| crystal | symmetry | case | theory | E(ε) − E(0) [meV atom⁻¹] | mean in-plane stress σ_∥ (positive = tensile) [GPa] |
|---|---|---|---|---|---|
| zirconium dodecaboride (ZrB12) | Fm-3m | +1.2% biaxial strain in the (111) plane | CHGNet 0.3.0 (machine-learned potential) | 2.417 | 3.618 |